Task: estimate the DFT-r2SCAN result for ScNpO3 (Pnma).
Answer: mean atomic volume 13.0 Å3/atom

Q: What does r2SCAN+rVV10 give for C14H14Cl4O (P-1)?
A: The mean atomic volume is 9.8 Å3/atom.

Task: estimate the DFT-r2SCAN result for Ca2NiRh3Ga4 (P-4m2).
Answer: mean atomic volume 17.6 Å3/atom

Q: What does DFT-r2SCAN give for La$_{2}$NiRhSi$_{4}$ (Amm2)?
A: The mean atomic volume is 18.6 Å3/atom.

Task: estimate the DFT-r2SCAN result for LaNi$_{2}$Ge$_{3}$ (I4/mmm).
Answer: mean atomic volume 17.6 Å3/atom

Q: What does DFT-r2SCAN give for Pd$_{12}$Ag$_{6}$Se (R$\bar{3}$)?
A: The mean atomic volume is 15.7 Å3/atom.

Task: estimate the DFT-r2SCAN result for SrAu$_{2}$In (P6$_{3}$/mmc).
Answer: mean atomic volume 24.8 Å3/atom

Q: What does DFT-r2SCAN give for Cs$_{4}$CaNp$_{3}$O$_{12}$ (Im$\bar{3}$m)?
A: The mean atomic volume is 16.9 Å3/atom.

Task: estimate the DFT-r2SCAN result for Na$_{4}$Y$_{3}$AsS$_{8}$ (R$\bar{3}$m).
Answer: mean atomic volume 22.1 Å3/atom

Task: estimate the r2SCAN+U+rVV10 result for BaFeBr$_{4}$ (I4$_{1}$22).
Answer: mean atomic volume 37.4 Å3/atom

Task: estimate the DFT-r2SCAN result for skutterudite BaFe$_{4}$Sb$_{12}$.
Answer: mean atomic volume 23.3 Å3/atom

Q: What does DFT-r2SCAN give for Sc$_{5}$PS$_{5}$ (C2/m)?
A: The mean atomic volume is 19.3 Å3/atom.

Q: What does r2SCAN+U give for tavorite-type vanadium fluorophosphate?
A: The mean atomic volume is 11.6 Å3/atom.

Q: What does r2SCAN+rVV10 give for Ra(H$_{2}$S)(SH)$_{2}$ (Pmc2$_{1}$)?
A: The mean atomic volume is 19.9 Å3/atom.

Q: What does DFT-r2SCAN give for LiEu$_{2}$H$_{4}$ (I4/mmm)?
A: The mean atomic volume is 12.6 Å3/atom.

Q: What does DFT-r2SCAN give for Y$_{5}$Pd$_{2}$ (C2/c)?
A: The mean atomic volume is 27.5 Å3/atom.

Q: What does DFT-r2SCAN give for K$_{2}$Po(OH)$_{6}$ (R$\bar{3}$)?
A: The mean atomic volume is 11.4 Å3/atom.

Task: estimate the DFT-r2SCAN result for RuPdAl$_{2}$ (P4/mmm).
Answer: mean atomic volume 13.5 Å3/atom

Task: estimate the DFT-r2SCAN result for SrPt2Sb2 (P4/nmm).
Answer: mean atomic volume 23.4 Å3/atom

Q: What does DFT-r2SCAN give for Ni$_{5}$Rh$_{2}$Zn (Fmmm)?
A: The mean atomic volume is 11.8 Å3/atom.

Task: estimate the r2SCAN+rVV10 result for FrCl4 (P1).
Answer: mean atomic volume 34.0 Å3/atom

Q: What does r2SCAN+rVV10 give for K$_{3}$TlNp$_{2}$Te$_{6}$ (C2/m)?
A: The mean atomic volume is 36.8 Å3/atom.

Q: What does DFT-r2SCAN give for Hf$_{3}$Ga$_{2}$Al$_{4}$ (C2/m)?
A: The mean atomic volume is 17.6 Å3/atom.

Task: estimate the r2SCAN+U result for Rb$_{2}$NiOsO$_{6}$ (P$\bar{3}$m1).
Answer: mean atomic volume 16.0 Å3/atom